Computed values

Task: estimate the DFT (PBEsol) result for Al₄PtCo₂Ru in Cmmm ((001) in-plane biaxial strain of -0.5%).
Answer: lattice parameter a 5.753 angstrom, lattice parameter b 11.45 angstrom, unit cell dimension c 3.013 angstrom, theoretical density 8.735 g cm⁻³, average nearest-neighbor distance 2.506 angstrom and min. Ru–1NN distance 2.544 angstrom